{"formula": "MoC", "sg": "P-6m2", "case": "dissolved Rh, rich limits set by the pure elements or spontaneous vacancies, ignoring other compounds", "xc": "PBEsol on r²SCAN geometries", "remark": "the same calculation in r2SCAN missed its lab check; this route is in doubt", "Q (V_C mechanism, equilibrium, Mo-rich, from the most stable site) [eV]": 7.82, "Q (V_C mechanism, equilibrium, C-rich, from the most stable site) [eV]": 9.17}